DFT results

Within rev-vdW-DF2, interstitial F in the W(110) subsurface (most stable subsurface site within 2.15 Å of the surface, 1.8 F per nm²) is found to have a lowest of three vibrational eigenfrequencies with only the F atom free to move of 237 cm-1, a ν_mid(F) (middle of 3 modes, fixed host) of 342 cm-1 and a F vibrational frequency (highest of three modes, frozen lattice) of 457 cm-1.
Within B2GP-PLYP-D3(BJ)//ωB97X-D3(BJ), the gas-phase dissociative ionization e⁻ + SeO2(OH)2 → SeO(OH)2⁺ + O + 2 e⁻ (remark: not checked against measurements) is found to have a 0 K thermochemical threshold energy of 13.03 eV.